[HSE06@PBE] Cd2HgS3 (P3m1, trigonal), Zn at the Hg position (Zn_Hg) (site 2 of 2), 1 in 6: calculated widest gap near the Fermi level = 1.479 eV, calculated gap between filled and empty levels = 1.479 eV
[r²SCAN] KNaTa2O6 (P4/mmm, tetragonal): calculated widest gap near the Fermi level = 2.717 eV, calculated gap between filled and empty levels = 2.717 eV
[GGA-PBEsol] ordered Sn0.2Si0.8C (R3m, rhombohedral), Sb at the Si position (Sb_Si) (site 4 of 4), 1 in 28: calculated widest gap near the Fermi level = 0.863 eV, calculated gap between filled and empty levels = 0.000 eV
[GGA-PBE] GeSi3O8 (Cmmm), neutral Ge-on-Si antisite (site 1 of 2), 24-atom cell: calculated widest gap near the Fermi level = 3.458 eV, calculated gap between filled and empty levels = 3.458 eV
[HSE06@PBE] BiNbO4 (bismuth niobate) (P2/c, monoclinic), Ta at the Nb position (Ta_Nb), 1 in 4: calculated widest gap near the Fermi level = 3.735 eV, calculated gap between filled and empty levels = 3.735 eV; vs experiment: undoped BiNbO4 (phase not stated): band gap = 2.6 eV
[GGA-PBEsol] Ga6P5As (Pm, monoclinic), Ge at the Ga position (Ge_Ga) (site 5 of 6), 8.33% Ge: calculated widest gap near the Fermi level = 0.543 eV, calculated gap between filled and empty levels = 0.000 eV
[LDA] sinoite (disilicon dinitride oxide), Cl at the O position (Cl_O), 1 in 6: calculated widest gap near the Fermi level = 3.879 eV, calculated gap between filled and empty levels = 0.045 eV
[PBE0@PBE] ordered K0.5Rb0.5H (P4/mmm, tetragonal), Cs at the K position (Cs_K), 1 in 8: calculated widest gap near the Fermi level = 4.354 eV, calculated gap between filled and empty levels = 4.354 eV